- ferroelectric LiNbO3 [R3c], interstitial Pt: r²SCAN (remark: the spin is unsure; a lower state may be missing; the guest may have taken a host atom's site) local magnetic moment on the Pt atom in charge state +5, within its PAW sphere 0.37 μ_B